DFT results

O_i point defect near the interface of a-HfO$_{2}$ on a-In$_{2}$O$_{3}$, 2.9 Å into the amorphous In2O3 from interface 2, bonded to 1 Hf + 2 In at charge +1, bonded to 4 In at charge -2 by HSE06 hybrid DFT (remark: one site in one model; one charge is only metastable; the glass itself may hold the carrier; the defect moves or rebonds away from this site; not converged with the cell's size; this method missed its lab check; includes rebonding) → mass-weighted structural difference between the equilibrium geometries in charge states 0 and -2 29.4 amu^½ Å
4H-SiC, oxygen dopant on a carbon site neighboring a carbon vacancy defect (OC–VC), on the hexagonal site of C and the quasi-cubic site of C, net spin 1 μB at charge +3 and 0 μB at charge +2 by HSE06 hybrid DFT (remark: one charge is never the lowest (negative U); the pair isn't bound at some charges) → generalised configuration coordinate offset ΔQ between the +3 and +2 charge states 1.36 amu^½ Å, max. atomic displacement, +3/+2 0.15 angstrom
alpha-Al$_{2}$O$_{3}$, yttrium dopant on an aluminum site neighboring an oxygen vacancy defect (YAl–VO), net spin 0 μB at charge +2 and 1 μB at charge +1, in a metastable form at charge +1 by HSE06 hybrid DFT → generalised configuration coordinate offset ΔQ between the +2 and +1 charge states 1.65 amu^½ Å, max. atomic displacement, +2/+1 0.20 angstrom
α-quartz SiO$_{2}$, carbon dopant on an oxygen site neighboring copper in an interstitial position (C$_{\mathrm{O}}$–Cu$_{\mathrm{i}}$), net spin 0 μB at charge +3 and 1 μB at charge +2, in a metastable form at charge +2 by DD-r2SCAN (remark: the same atoms are lower as another defect; the pair isn't bound at some charges; an unsure charge correction) → generalised configuration coordinate offset ΔQ between the +3 and +2 charge states 9.96 amu^½ Å, max. atomic displacement, +3/+2 1.18 angstrom
rutile SnO$_{2}$, scandium dopant on a tin site (ScSn), net spin 1 μB at charge 0 and 0 μB at charge -1 by DD-r2SCAN → generalised configuration coordinate offset ΔQ between the 0 and -1 charge states 3.14 amu^½ Å, max. atomic displacement, 0/-1 0.17 angstrom
beta-Si$_{3}$N$_{4}$, oxygen dopant on a nitrogen site neighboring a nitrogen vacancy defect (ON–VN), on the N site with 3 Si neighbours at a mean 1.73 Å and the N site with 3 Si neighbours at a mean 1.74 Å, net spin 0 μB at charge 0 and 1 μB at charge -1, in a metastable form at charge -1 by r2SCAN meta-GGA → generalised configuration coordinate offset ΔQ between the 0 and -1 charge states 1.92 amu^½ Å, max. atomic displacement, 0/-1 0.19 angstrom
wurtzite AlN, osmium dopant on an aluminum site (OsAl), net spin 1 μB at charge +2 and 0 μB at charge +1 by HISS → generalised configuration coordinate offset ΔQ between the +2 and +1 charge states 1.52 amu^½ Å, max. atomic displacement, +2/+1 0.09 angstrom
bixbyite In$_{2}$O$_{3}$, nitrogen dopant on an oxygen site (NO), net spin 0 μB at charge +1 and 1 μB at charge 0 by r2SCAN meta-GGA (remark: one charge is never the lowest (negative U)) → generalised configuration coordinate offset ΔQ between the +1 and 0 charge states 5.53 amu^½ Å, max. atomic displacement, +1/0 0.76 angstrom